formula & system & method & remark & lowest formation energy plus long-range migration barrier (charge +2) [eV] \\
\hline
an O vacancy in amorphous InGaZnO4 (cooled at 3 K/ps) & 168-atom sample no. 8, Fermi level at the conduction band minimum, against ½O2 & DD-PBE0 & a learned potential made the glass; not checked against measurements; corrected for the glass's own relaxation & 4.70 \\